DFT results

Q: What does DFT-r2SCAN give for YHf2Zr10C8O8 (space group R-3m)?
A: The shear modulus is 97 GPa and the Young's modulus is 236 GPa.

Task: estimate the a learned potential, on slabs that it relaxed and DFT didn't result for CsFe4Al7O17 (space group P6_3/mmc).
Answer: mean surface energy of the equilibrium shape, from slabs that a learned potential relaxed and DFT didn't 1.49 J/m², share of the equilibrium shape on its main form of face, from slabs that a learned potential relaxed and DFT didn't 43 %, flatness of the equilibrium shape, from slabs that a learned potential relaxed and DFT didn't 1.43, elongation of the equilibrium shape, from slabs that a learned potential relaxed and DFT didn't 1 and sphericity of the equilibrium shape, from slabs that a learned potential relaxed and DFT didn't 0.91